Computed values

1. Ni$_2$MnSnO$_6$ (space group R3): r²SCAN+U m(Mn) 2.68 Bohr magnetons
2. Nb$_4$SiC$_3$ (space group P6$_3$/mmc): r²SCAN real permittivity ε′ at 633 nm 0.05, absorptive part ε$_2$ of the complex permittivity for 633 nm light 25